With DFT (r2SCAN), we obtain for a Ga vacancy near the interface of SiO2 on GaN(1-100) (6.2 Å into the GaN from interface 2, at a site bonded to 4 N) (remark: one site in one model; a metastable level in HSE06; a broken-symmetry spin state; the same calculation in HSE06 missed its lab check) a defect transition level (+1/0) above E_V of GaN of 0.06 eV.